DD-PBE0 run on GeLiNaO6Te (space group R3), with the lattice vectors of NaLiTiTeO6 finished: calculated VBM–CBM gap = 6.0 eV
PBEsol+DMFT run on Al4Co5Cu (space group P4/mmm) finished: calculated VBM–CBM gap = 0.0 eV
PET-OMat-S (machine-learned potential) run on CCr2Si2Y2 (space group C2/m) finished: bulk modulus B_0 = 124 GPa
r2SCAN meta-GGA run on Cu2HgSnTe4 (space group I-42m), (100) plane strained biaxially by +3%, remaining dimensions unchanged finished: mean nearest-neighbour distance = 2.697 Å, shortest Cu–neighbor distance in the first coordination shell = 2.635 Å, longest Cu–neighbour distance in the first coordination sphere = 2.638 Å
AM05 run on Cd3HgS4 (space group Amm2), +1.5% biaxial strain in the (010) plane finished: calculated VBM–CBM gap = 0.6 eV
HSE12s+SOC run on Bi2P2Ti3Zr (space group P-6m2) finished: calculated VBM–CBM gap = 0.0 eV
r2SCAN meta-GGA run on PtSiZr (space group P-62m) finished: calculated VBM–CBM gap = 0.0 eV
PET-OMat-S (machine-learned potential) run on HfNbSe6Zr (space group P3m1) (remark: doubtful: it relaxed to a cell whose proportions differ from the given one's by over 8%) finished: Hill-averaged shear modulus G_H = 15.08 GPa, Young's modulus (Voigt–Reuss–Hill average) = 42.68 GPa, single-crystal elastic constant C11 = 106.5 GPa, single-crystal elastic constant C12 = 69.67 GPa, single-crystal elastic constant C13 = 76.91 GPa, single-crystal elastic constant C33 = 94.44 GPa
DFT-LDA run on CrMo2N4Zr (space group P3m1) finished: total magnetic moment per atom = 0.2 μB/atom
vdW-DF-C09 run on CaCuF6 (space group R-3) finished: electron spin polarization in an energy window around E_F = 99.53 %, largest on-site spin moment = 0.467 Bohr magnetons
MACE-MPA-0 (machine-learned potential) run on Al4Co3Pt (space group P4/mmm) (remark: without LO-TO splitting) finished: highest phonon wavenumber at q = 0 (without LO–TO splitting) = 363 cm-1
DFT (PBEsol) run on PtSi4 (space group Ccce) finished: electronic density of states near the Fermi level (within about 0.2 eV) = 0.109 states/eV per atom
r2SCAN meta-GGA run on Ba3Ti2O7 (space group Imm2) finished: longest Ba–neighbour distance in the first coordination sphere = 2.882 Å
r²SCAN+SOC run on Nb3AlN2 (space group P63/mmc) finished: cell volume per atom = 13 Å^3/atom
DFT (PBEsol) run on BMg2Pt4 (space group Cmmm), -2% (001) biaxial strain finished: cell volume per atom = 14 Å^3/atom
mTASK run on CsCuBr2 (space group P4/nmm) (remark: doubtful) finished: m_h* (harmonic average over directions) = 1.651 m_e